{"formula": "rhombohedral rubidium yttrium sulfide RbYS2", "sg": "R-3m", "xc": "DFT (PBE)", "net spin moment [Bohr magnetons per atom]": 0.00}
{"formula": "rhombohedral cesium copper indium bromide Cs2CuInBr6", "sg": "R-3m", "xc": "r2SCAN+rVV10", "net spin moment [Bohr magnetons per atom]": 0.00}
{"formula": "tetragonal Sr2NiSbO6", "sg": "I4/m", "xc": "r2SCAN+U", "density [g cm⁻³]": 6.17, "decomposition energy (negative if stable) [meV atom⁻¹]": 30}
{"formula": "tetragonal lithium yttrium scandium silicide Li4YScSi4", "sg": "P4/mmm", "xc": "DFT (PBE)", "density [g cm⁻³]": 2.64, "decomposition energy (negative if stable) [meV atom⁻¹]": 64, "atomization energy per atom [eV/atom]": 3.75, "N(EF) [per eV per atom]": 0.29}
{"formula": "tetragonal RbICl4", "sg": "I4/mcm", "xc": "DFT (PBE)", "computed direct gap Eg^dir [eV]": 2.34}
{"formula": "cubic rubidium zinc antimonide RbZn3Sb3", "sg": "Pm-3n", "xc": "r2SCAN+rVV10", "V/N [Å³ per atom]": 29.4}
{"formula": "NaCl-type KH", "xc": "HSE06 hybrid DFT", "computed direct gap Eg^dir [eV]": 4.50}
{"formula": "tetragonal thallium lead bismuth oxide TlPb2BiO4", "sg": "P4/nmm", "xc": "r2SCAN+rVV10", "V/N [Å³ per atom]": 26.4}